Simulation summary

[HSE] monoclinic hafnia, cobalt on the hafnium site, μ_tot(q = -1) = 4 μB, μ_tot(q = -2) = 3 μB (remark: such barriers missed their lab check, and real ones can be far lower): Marcus barrier for electron capture in charge state -1 = 1.71 eV
[r²SCAN] β-silicon nitride, selenium on the nitrogen site, N sublattice position coordinated by 3 Si atoms, mean separation 1.73 Å, total spin magnetization 1 μB (charge state +2), 0 μB (charge state +1), metastable state of the +1 defect (remark: one charge would lose its carrier to a band; from an extrapolated curve; such barriers missed their lab check, and real ones can be far lower): activation barrier for capture of a hole at charge +1, Marcus model = 0.24 eV
[HISS] diamond cubic silicon, substitutional chlorine atom, μ_tot(q = +2) = 1 μB, μ_tot(q = +1) = 0 μB (remark: the spin is unsure; may be a broken-symmetry spin state; other motions may carry the capture; the carrier moves to other atoms on the way, and a lower barrier may exist; such barriers missed their lab check, and real ones can be far lower): Marcus barrier for electron capture in charge state +2 = 1.50 eV
[DD-r²SCAN] low quartz (silicon dioxide), vacancy–sulfur complex (V_O–S_O), spin-polarized, total moment 1 μB at charge state +1 and 0 μB at charge state 0, not the lowest-energy structure but a metastable one at charge state +1 (remark: one charge is never the lowest (negative U); such barriers missed their lab check, and real ones can be far lower): activation barrier for capture of a hole at charge 0, Marcus model = 1.00 eV